First-principles data

compound & case & method & remark & result \\
\hline
amorphous InGaZnO$_{4}$ generated with a cooling rate of 270 K/ps & O atom (bonded to 3 In and 1 Zn; 3.08 Å from the defect) at an O vacancy with one H 4.0 Å away (charge +1; as H on metal; the missing O was bonded to 1 In and 2 Zn; the metals nearest to the vacant site are Zn at 1.8 Å, In at 2.2 Å, Zn at 2.3 Å, In at 2.8 Å and Ga at 3.1 Å) & DFT (r2SCAN) & not checked against measurements; a learned potential made the glass; includes a lasting rearrangement of the glass; without the cell's charged background, about 0.2 eV higher per unit of positive charge; with the core hole its sign may differ & initial-state ΔBE(O 1s) vs. the O mean in the defect-free film 0.57 eV; defect-induced initial-state shift in the O 1s binding energy of the same atom 0.35 eV \\
Ga-Zn-O in the amorphous phase (Ga:Zn at. ratio 5:1) & O atom (bonded to 1 Ga and 2 Zn; 2.98 Å from the defect) at an O vacancy with one H 2.9 Å away (charge -1; as H on metal; the missing O was bonded to 3 Ga; the metals nearest to the vacant site are Ga at 1.6 Å, Ga at 1.6 Å, Ga at 2.1 Å, Ga at 3.4 Å and Ga at 3.4 Å) & HSE06 on r2SCAN geometries & such values missed their lab check; a learned potential made the glass; metals trap two of the electrons & ¹⁷O quadrupole coupling constant (C_Q) 5.36 MHz \\
additional silver atom in the amorphous In$_{2}$O$_{3}$ matrix & lowest-energy site per supercell, averaged over supercells & PBEsol on r2SCAN geometries & not checked against measurements; a learned potential made the glass & charge-state transition level (+/2+) referenced to the VBM 0.34 eV \\
C40 VSi$_{2}$(0001)/C40 VSi$_{2}$(0001) interface with 7 × 10¹⁴ O atoms/cm² & bottom layer named first, in-plane close-packed directions parallel & RPBE & the same calculation in r2SCAN missed its lab check; an idealized interface; the parted faces rebuild; a lower structure may exist & separation energy per unit area at the weakest plane 1.35 J m-2 \\
SiH$_{2}$Cl$_{2}$* → SiHCl$_{2}$* + H* over Si-terminated NbSi$_{2}$(10-12) in the presence of 7.8 CH$_{3}$O per nm² & lateral cell area: 1.53 nm² & harmonic transition-state theory on RPBE//rev-vdW-DF2 & the saddle has no imaginary mode on a rigid slab; the surface itself rearranges; the layer rearranges into a higher form than its reference, and a lower one may exist & log10 of the unblocked reaction probability per gas-surface encounter at 300 °C (no blocking by the layer) -30.6 \\
2H-AlN & pair made of a beryllium dopant on an aluminum site and an aluminum vacancy, charge -1, spin 3/2, about Cs symmetry, nucleus: Be with 4 N at 1.76 to 1.83 Å, part of the defect, 1.76 Å from the atom with the most spin & DD-PBE0 on HSE06 geometries & a state with opposed spins is lower; the ground state is unsure & ⁹Be isotropic hyperfine interaction constant a 1.38 MHz; axial hyperfine constant (A∥ − a$_{iso}$)/2 of the ⁹Be nucleus -0.34 MHz; e²qQ/h (⁹Be) -0.15 MHz; N↑ − N↓ in the atom's Voronoi cell -0.005 electrons \\
amorphous InGaZnO_x (In/Ga/Zn molar ratio 3/1/1) & Zn atom (bonded to 4 O; 2.89 Å from the defect) at an O vacancy (charge 0; the missing O was bonded to 3 In and 1 Zn; nearest metals In at 2.0 Å, In at 2.1 Å, Zn at 2.5 Å, In at 2.7 Å and Zn at 2.9 Å) & HSE06 on r2SCAN geometries & such values missed their lab check; a learned potential made the glass; it may ionize in a larger cell; the sign means little, as η is near 1 & ⁶⁷Zn quadrupole coupling constant (C_Q) 21.1 MHz \\
NiCl adsorbed on Si-terminated NiSi$_{2}$(111) precovered with 6.1 I per nm² & lateral cell area: 1.15 nm² & rev-vdW-DF2 & an adsorbed state may be short-lived & shortest interfacial Ni–Si bond, adsorbate Ni to surface Si 2.27 Å; shortest Ni_ads–Ni_surf distance 2.52 Å; shortest interfacial Cl–Si bond, adsorbate Cl to surface Si 2.15 Å; nickel–chlorine bond length in the adsorbate 2.45 Å \\